DFT results

Hf<sub>5</sub>Zr<sub>2</sub>N<sub>7</sub> (Immm), Ta<sub>Hf</sub> defect (site 3 of 3), dopant: Ta, 20%
functional: DFT-PBE
lattice parameter a: 3.206 angstrom
lattice parameter b: 4.532 angstrom
unit-cell parameter c: 22.47 angstrom
average distance from the dopant site to its 6 nearest neighbors: 2.265 angstrom
per-atom volume change ΔV/V<sub>0</sub>: -1.137 %

PdAl, (110) film, about 9 Å thick
functional: DFT-PBE
work function: 4.74 eV